Computed values

crystal; symmetry; system; method; remark; result
regular Zr-O bond near the a-ZrO₂/a-SiO₂ interface; -; 2.1 Å into the amorphous ZrO2 from interface 1, total charge 0, reaction: Zr-O + H2O → Zr-OH + H-O; HISS; "one path at one site in one model; the bonds that change differ from those named; an end point may not be fully relaxed; may include a change elsewhere in the stack; more than one step, with one saddle converged; not checked against measurements"; activation barrier in the forward direction 2.10 eV
zinc-blende SiGe; F-43m; Zn on Si's site, an ordered alloy, in its lowest form at each charge; DD-r2SCAN; not checked against measurements; "ε(-1/-2) − E_v 0.39 eV; ∂(ε(-1/-2) − E_VBM)/∂P 1 meV/GPa; ∂(E_CBM − ε(-1/-2))/∂P -18 meV/GPa"
the hcp Ru(0001) / CrB-type HfAl(001) junction; -; listed from the bottom up, matched at 8:3 surface cells, strained by up to 2%, close-packed rows parallel; DFT-PBEsol; "the same calculation in r2SCAN missed its lab check; an idealized interface"; W_ad of the Ru/HfAl interface with Ru below 4.43 J m⁻²
cubic CoSi₂; Fm-3m; randomly placed P atoms on Si sites, concentration 18% on the silicon sublattice, 12.1 per 100 sites overall, frozen ions, orientationally averaged; LDA + Kubo-Greenwood on PBEsol geometries; "not checked against measurements; the extrapolation to zero broadening is over 20% unsure"; "electrical resistivity in the T → 0 limit 10.4 μΩ·cm; specific residual resistivity of the defects ρ_0/c 0.86 μΩ cm per % of sites"
c-Si; -; substitutional boron dopant paired with an interstitial iron atom, charge +1, spin 2, about Cs symmetry, nucleus: Si with 1 B at 2.14 Å, 3 Si at 2.37 to 2.45 Å and 1 Fe at 2.64 Å, 2.64 Å from the atom with the most spin; r2SCAN on HSE06 geometries; the isotropic part lacks core polarization; "²⁹Si a_iso -4.18 MHz; ²⁹Si anisotropic hyperfine parameter b (with A∥ = a + 2b) -0.62 MHz"
polar Pca2₁ Hf₀.₅Zr₀.₅O₂ with anion-site N at 6.25% and charge-compensating O vacancies at 3.12% of the O sites; -; fully relaxed at zero stress, one Hf₁₆Zr₁₆O₅₈N₄ special quasirandom structure, uniform switching path that exchanges the polar and spacer layers; r2SCAN+rVV10; -; "average relative displacement of anions and cations on polarization reversal 0.485 Å; effective charge per anion over the polarization reversal path -2.02 e"
surface-chlorinated monoclinic HfO₂(-111) (Cl coverage: 9.2 atoms/nm²); -; top Hf atom (originally bonded to 4 O and 3 Cl) carrying 4 C2H5 (the surface has 4 Cl fewer), surface area of 1.31 nm² per cell; r2SCAN+rVV10; includes the strain of a crowded layer; "Bader charge of the Hf atom 2.31 e; total ligand charge by Bader partitioning -2.18 e; distance the Hf atom is displaced outwards 2.74 Å; minimum Hf-surface bond length 2.19 Å; remaining surface coordination of the Hf atom, ligands excluded 2"
Rh(111) bearing 1.0 terrace Br per nm²; -; etch step *RhBr2 + *Br → RhBr3(g) (the Rh is an adatom, and takes Br from the terrace), surface area of 0.99 nm² per cell; transition-state theory on r2SCAN+rVV10; "not checked against measurements; a higher saddle may lie on the way; r2SCAN+rVV10's magnetism here may be an artefact; the products lie above the transition state"; "log10[k(25 °C)/s⁻¹] for crossing the barrier 6.3; log10[k(250 °C)/s⁻¹] for crossing the barrier 9.0; log10[k(600 °C)/s⁻¹] for crossing the barrier 10.5"
gaseous AuI2; -; name: gold diiodide; binary-encounter-Bethe (BEB) theory on Hartree-Fock orbitals with an ωB97M-V threshold; "not checked against measurements; Hartree-Fock's electronic state may differ from DFT's"; "total electron-impact ionization cross section at 10 eV 0.219 Å²; total electron-impact ionization cross section at 12 eV 1.25 Å²; total electron-impact ionization cross section at 15 eV 3.73 Å²; total electron-impact ionization cross section at 20 eV 7.48 Å²; total electron-impact ionization cross section at 30 eV 11.9 Å²; total electron-impact ionization cross section at 50 eV 14.7 Å²"
gas-phase reaction RhO2 → RhO + O; -; -; optB88-vdW//PBE0-D3(BJ); not checked against measurements; molar enthalpy of reaction at 298 K 494.4 kJ/mol
acetylacetone (enol) adsorbed on α-cristobalite SiO2(101) with 4.9 Si-CH3 per nm²; -; undissociated, 0.61 molecules/nm²; r2SCAN+rVV10; at best metastable, as a reacted form is lower in r2SCAN+rVV10; "minimum nonbonded C(ads)···H(surf) distance 2.58 Å; largest change in O–H bond distance upon adsorption -0.012 Å"
amorphous 3:1:2 indium-gallium-zinc oxide; -; "O atom (bonded to 3 In and 1 Zn; 3.95 Å from the defect) at an O vacancy holding one H (charge +1; as H on metal; the missing O was bonded to 2 In, 1 Ga and 1 Zn; nearest metals In at 2.0 Å, In at 2.2 Å, Ga at 2.3 Å, Zn at 2.9 Å and Ga at 3.3 Å)"; DFT-r2SCAN; "such values missed their lab check; a learned potential made the glass"; "¹⁷O quadrupole coupling constant (C_Q) 1.36 MHz; quadrupolar asymmetry 0.73"
O-loss channel forming WBr₄⁻ in DEA to gaseous WOBr₄; -; -; PBE0-D3(BJ)//ωB97X-D3(BJ); not checked against measurements; 0 K thermochemical limit for the reaction 3.48 eV
model native oxide of Mo: a-MoO₃, 4.1 OH nm⁻²; -; reaction O-H* + Ru(dmbd)(CO)3 → O-Ru(CO)3(dmbd·H)* (Ru(dmbd)(CO)3 = tricarbonyl(2,3-dimethylbutadiene)ruthenium), 1.46 nm² surface unit cell, gas-phase pressure of 10 Pa; transition-state theory on rev-vdW-DF2//r2SCAN+rVV10; "this method missed its lab check on sticking probabilities; a lower path may exist; a structure isn't fully relaxed; an electron probably moves on adsorption; one patch of a glass that a learned potential made; the path was followed in a higher electronic state"; "Arrhenius activation energy of the reaction from the adsorbed state at 250 °C 0.64 eV; log10[k(250 °C)/s⁻¹] for the adsorbed precursor state reacting 7.3; log10 of forward reaction events per site per second at 250 °C, disregarding the reverse reaction -0.6"
diamond-cubic Ge; Fd-3m; interstitial indium (Inᵢ) diffusion, path: the lowest for long-range travel, charge +1; DFT-r2SCAN; "a rival form or path lies close; this method missed its lab check"; "volume of migration, defined as +∂E_m/∂p 5.9 Å³; minimum ∂E_m/∂ε_biax over orientations, (001) plane, tensile strain positive -37 meV/%; rate of change of the diffusion barrier with equibiaxial tensile strain in the (001) plane, highest value over orientations -30 meV/%; (∂E_m/∂ε)_min over orientations, uniaxial stress along [110], tension positive -54 meV/%; maximum strain derivative of the migration barrier over orientations, uniaxial stress along [110] (tensile strain positive) 18 meV/%"
hexagonal GaN; -; substitutional fluorine impurity at the nitrogen site paired with a substitutional magnesium impurity at the gallium site, charge +1, atom: N with 3 Ga at 1.91 to 1.92 Å and 1 Mg at 1.99 Å, 2.0 Å from the defect; PBEsol ΔSCF on r2SCAN geometries; such values missed their lab check; N 1s core-level shift relative to the perfect crystal -0.29 eV
CH3NHCCH2 adsorbed on Ru(0001); -; -; rev-vdW-DF2; this method missed its lab check; ΔE_f (vs. CH₄(g), NH₃(g), H₂(g)) 1.80 eV
amorphous ternary oxide containing indium and zinc in a mole ratio of 1 to 1; -; "O atom (bonded to 2 In and 2 Zn; to 1 In and 3 Zn without the defect; 3.62 Å from the defect) at interstitial H (charge +1; as a hydroxyl; nearest metals In at 2.3 Å, Zn at 2.5 Å, In at 2.6 Å, In at 2.6 Å and In at 2.9 Å)"; HSE06 on r2SCAN geometries; "such values missed their lab check; a learned potential made the glass"; ¹⁷O quadrupole coupling constant (C_Q) 3.17 MHz
gas-phase reaction e + CrH → H⁺ + Cr + 2e; -; -; CCSD(T)//ωB97X-D3(BJ); not checked against measurements; 0 K thermochemical limit for the reaction 15.83 eV
polar orthorhombic (Pca21) Hf0.25Zr0.75O2 with uncompensated vacancies on 6.25% of the O sites; -; stress-free, one quasi-random Zr24Hf8O60 cell, single domain, axis 1 the long one and 3 along the polarization as counted from fluorite; DFT (LDA); not checked against measurements; "elastic constant C44 85 GPa; elastic constant C55 94 GPa; elastic constant C66 130 GPa"
amorphous In-Zn oxide (In:Zn = 2:1); -; "In atom (neighbours O at 2.12, 2.15, 2.19, 2.21, 2.26 and 2.43 Å; nearest metal Zn at 3.11 Å; 5.46 Å from the defect) at an O vacancy holding one H (charge 0; as H on metal; the missing O was bonded to 4 In; nearest metals In at 2.0 Å, In at 2.2 Å, In at 2.2 Å, In at 2.7 Å and Zn at 3.6 Å)"; DFT-r2SCAN; "a learned potential made the glass; it may ionize in a larger cell; this form is never the stable one in HSE06"; "s contribution to the local spin moment in the PAW sphere 0.003 electrons; l = 1 projected spin population in the atom's PAW augmentation sphere 0.002 electrons; d component of the site-projected spin magnetisation (PAW sphere) 0.001 electrons"
TiO₂ in the rutile structure with Si occupying 1 of the Ti sites in 8 formula units; -; (110)-oriented film under +2% biaxial strain, space group C2, axes of the ideal rutile cell with a ≤ b; PBEsol on r2SCAN+rVV10 geometries; "this method missed its lab check; for one orientation of the dopants"; "optical dielectric constant along the a axis 6.73; ion-clamped dielectric constant along b 6.73; ε_∞ along c 8.10"
polar orthorhombic (Pca21) HfO2 with Y on 6.25% of the cation sites and compensating vacancies on 1.56% of the O sites; -; (111) film at +1% biaxial strain, one quasi-random Hf30Y2O63 cell, single domain, axis 1 the long one and 3 along the polarization as counted from fluorite; DFT-PBEsol; not checked against measurements; clamped-film piezoelectric coefficient d33,f along the film normal -0.94 pm/V
sublimation Ga2(hmds)2(Me)2(NH2)2(s) → Ga2(hmds)2(Me)2(NH2)2(g); -; molecular solid, P21/c, 2 f.u. per primitive cell; rev-vdW-DF2; "this method missed its lab check on differences between like compounds; this functional's sublimation energies depend on the pseudopotentials"; "vibrationless sublimation energy Δ_subE at 0 K 154.6 kJ/mol; sublimation enthalpy at 298 K, estimated as the static lattice energy magnitude minus 2RT 149.6 kJ/mol; E(unrelaxed isolated molecule) − E(crystal per molecule) 159.7 kJ/mol; intramolecular energy change on going from the crystal conformation to the relaxed gas-phase conformation -5.2 kJ/mol"
amorphous In-Ga-Zn oxide (In:Ga:Zn = 2:1:1); -; "Ga atom (neighbours O at 1.83, 1.87 and 1.92 Å; H at 1.60 Å; nearest metal In at 2.97 Å; 1.6 Å from the defect) at an O vacancy holding one H (charge +1; as H on metal; the missing O was bonded to 1 In, 1 Ga and 1 Zn; nearest metals Ga at 1.8 Å, In at 2.3 Å, Zn at 2.6 Å, Ga at 3.3 Å and Zn at 3.5 Å)"; DFT-r2SCAN; "not checked against measurements; a learned potential made the glass; without the cell's charged background, about 0.2 eV higher per unit of positive charge; with the core hole its sign may differ"; "initial-state contribution to the Ga 1s binding energy shift from the average over Ga atoms in the defect-free film 0.53 eV; initial-state Ga 1s core-level binding energy shift relative to the same atom in the defect-free structure 0.56 eV"
gaseous MnO; -; name: manganese monoxide; B2GP-PLYP-D3(BJ)//ωB97X-D3(BJ); "not checked against measurements; spin-contaminated"; "vertical electron affinity (VEA) 1.54 eV; EA_adiab 1.56 eV; vertical photodetachment energy of the anion 1.62 eV"
InF₃ (01-12) surface; -; reaction In* + 3 F* + 2 Sn(acac)2(g) → In vacancy + InF(acac)2(g) + 2 SnF(acac)(g) at a top In atom (originally bonded to 6 F), surface area of 1.17 nm² per cell; r2SCAN+rVV10; this method missed its lab check on which materials etch; overall energy of reaction per atom etched 3.27 eV
a single Mo adatom on Ir(110); -; -; transition-state theory on RPBE with PBEsol's prefactor; "the same calculation in r2SCAN+rVV10 missed its lab check on barriers; the prefactor is assumed, and may be tenfold off"; "atomic exchange rate per path, adatom with surface atom, at 25 °C 0.032 s⁻¹; atomic exchange rate per path, adatom with surface atom, at 100 °C 18 s⁻¹; atomic exchange rate per path, adatom with surface atom, at 250 °C 26000 s⁻¹; atomic exchange rate per path, adatom with surface atom, at 400 °C 1.4e+06 s⁻¹"
vapor-phase oxidative addition (OA) step IrCl(CO)₃ + Si₂H₆ → Ir(SiH₃)₂Cl(CO)₃; -; -; ωB97X-D3(BJ); -; "activation entropy ΔS‡ at 298 K and 1 bar for the singlet pathway from isolated reactants -167.6 J/(mol K); zero-point vibrational energy contribution to the enthalpy of activation from separated reactants along the singlet path 5.4 kJ/mol"
gas-phase CBrI₂ fragmenting into CBrI and atomic iodine; -; -; CCSD(T)//ωB97X-D3(BJ); not checked against measurements; bond strength (BDE, 0 K) 1.74 eV
the reaction WCl5* + SiI3* → WCl4* + SiClI3* on Si-terminated tetragonal WSi2(112); -; -; harmonic transition-state theory on RPBE//rev-vdW-DF2; "a much lower path may exist; a reactant or product has no intact minimum; further bonds break past the saddle"; "log10 of the forward rate constant in s⁻¹ at 200 °C, per site at unit coverages -2.7; log10 of the forward rate constant in s⁻¹ at 300 °C, per site at unit coverages 0.0; log10 of the forward rate constant in s⁻¹ at 400 °C, per site at unit coverages 1.9"
the reaction H2* + Cl* → HCl* + H* on Si-terminated C49-TiSi2(021) (axes a < c < b); -; -; harmonic transition-state theory on rev-vdW-DF2; this method missed its lab check on barriers; "log10 of the forward rate constant in s⁻¹ at 200 °C, per site at unit coverages -4.8; log10 of the forward rate constant in s⁻¹ at 300 °C, per site at unit coverages -2.3; log10 of the forward rate constant in s⁻¹ at 400 °C, per site at unit coverages -0.6; log10 of the reverse rate constant in s⁻¹ at 300 °C, per site at unit coverages 7.8"